Formula & Space group & System & Method & Result \\
\hline
ScC$_2$ & #191 & - & revPBE & density of states N(E) averaged over approximately E$_F$ ± 0.2 eV 0.352 states/eV per atom; average v$_F$ 6.320 10⁵ m/s \\
RhNiAl$_2$ & #123 & - & DFT-LDA & density of states N(E) averaged over approximately E$_F$ ± 0.2 eV 0.402 states/eV per atom; average v$_F$ 4.927 10⁵ m/s \\
AgAl3 & P4/mmm & - & DFT-LDA & density of states N(E) averaged over approximately E$_F$ ± 0.2 eV 0.335 states/eV per atom \\
HfWN$_2$ & #187 & - & DFT (r2SCAN) & density of states N(E) averaged over approximately E$_F$ ± 0.2 eV 0.116 states/eV per atom \\
VTaO4 & I-4m2 & - & DFT (PBE) & density of states N(E) averaged over approximately E$_F$ ± 0.2 eV 0.460 states/eV per atom; electron spin polarization in an energy window around E$_F$ 90.34 %; highest spin magnetic moment among all atomic sites 1.464 μB \\
B2 RuAl & Pm-3m & - & rev-vdW-DF2 & density of states N(E) averaged over approximately E$_F$ ± 0.2 eV 0.798 states/eV per atom; average v$_F$ 5.538 10⁵ m/s; polarization-averaged intraband plasma energy 7.787 eV; direction-averaged ρλ 5.578 10⁻¹⁶ Ω m² \\
CsCl-type MgPd & #221 & - & DFT (PBE) & density of states N(E) averaged over approximately E$_F$ ± 0.2 eV 0.448 states/eV per atom; average v$_F$ 7.886 10⁵ m/s \\
YB6 & Pm-3m & at 10 GPa & DFT (r2SCAN) & density of states N(E) averaged over approximately E$_F$ ± 0.2 eV 0.112 states/eV per atom \\